Computed values

Calculations on Be on B's site next to Be on B's site in h-BN [P63/mmc] (at the measured lattice, charge 0, spin 1, about C1 symmetry, nucleus: B with 3 N at 1.40 to 1.47 Å, 3.13 Å from the atom with the most spin) with HSE06 hybrid DFT (remark: in a test radical the isotropic part was over 25% off the all-electron value) yield a smallest-magnitude ¹¹B A-tensor principal component of -8.05 MHz, a boron-11 HFC principal value (second largest in magnitude) of -11.6 MHz, a largest-magnitude principal value of A(¹¹B) of -15.2 MHz and a part of the ¹¹B hyperfine constant a_iso due to core-electron spin polarization of 1.90 MHz.